At the r2SCAN level, Y3Pt2Ge3 (Cmcm) shows a permittivity at 633 nm (ε1) of 4.7 and a permittivity at 633 nm (ε2) of 19.
According to r2SCAN, Zr2Zn2C (R-3m) has a permittivity at 633 nm (ε1) of -5.8 and a permittivity at 633 nm (ε2) of 31.
At the r2SCAN level, CaAl (I4/mmm) shows a permittivity at 633 nm (ε1) of -6.5 and a permittivity at 633 nm (ε2) of 17.
According to r2SCAN, Hf2Pd3Zn (P4mm) has a permittivity at 633 nm (ε1) of 8.0 and a permittivity at 633 nm (ε2) of 14.
At the r2SCAN+rVV10 level, Ba2CuAgN (P21/m) shows a permittivity at 633 nm (ε1) of 5.4 and a permittivity at 633 nm (ε2) of 13.
According to r2SCAN, Ca2PdAu (P4/mmm) has a permittivity at 633 nm (ε1) of -8.7 and a permittivity at 633 nm (ε2) of 7.6.
According to r2SCAN, Ba2BiZnO6 (Fm-3m) has a permittivity at 633 nm (ε1) of 1.9 and a permittivity at 633 nm (ε2) of 1.6.
At the r2SCAN level, Mg3Pd2Ga2 (R-3m) shows a permittivity at 633 nm (ε1) of -6.9 and a permittivity at 633 nm (ε2) of 17.